First-principles data

## freestanding (010)-oriented ZrO2 thin film 6 cation layers thick, cut from the ferroelectric orthorhombic Pca2_1 phase, c as the polar axis, 2 surface oxygen exchanged one-for-one for NH on each side per 27 Å² cell
one-shot HSE06 on r2SCAN+rVV10 orbitals and geometries results
remark: not checked against measurements; the bare film is only metastable
reaction energy ΔE per replacement of O with NH on the pristine film, consuming NH3 and releasing H2O (negative if favourable): 0.839 eV